TiO2(B), point defect Zr(Ti) (6-fold site), 1/12 substitution by r2SCAN0 → calculated largest gap near E_F 5.631 eV, calculated HOMO-LUMO gap 5.631 eV; vs observed: TiO2 (TiO2 (B), C2/m): band gap 3.0 eV (n-type)
SnGeSi8 (P1, no. 1), neutral point defect Ge(Si) (site 6 of 8), 30-atom simulation cell, with respect to the elemental phases by DFT (r2SCAN) → ΔE_f 0.00 eV